harmonic transition-state theory on r2SCAN+rVV10//rev-vdW-DF2 run on bond scission of adsorbed CHC(CF₃)O that gives CC(CF₃)O* and H* on rhodium (100) (remark: the same calculation in rev-vdW-DF2 missed its lab check on barriers) finished: decadic logarithm of the forward rate coefficient in s⁻¹ at 200 °C = 5.1, decadic logarithm of the forward rate coefficient in s⁻¹ at 300 °C = 6.6, decadic logarithm of the forward rate coefficient in s⁻¹ at 400 °C = 7.7, log10 of the reverse reaction rate per site in s⁻¹ at unit coverages and 300 °C = 6.8